Calculated properties

crystal	symmetry	method	Re εr at 633 nm wavelength	Im(ε) at 633 nm
Ba5Mg4In	P4/mmm	r²SCAN	-3.0	13
intermetallic Mg3Pd12Bi	#123	r²SCAN	-5.6	23
Y2Pd3CuGa4	P-4m2	r²SCAN	-11	9.4
intermetallic HfRh4Al3	#166	r²SCAN	5.7	16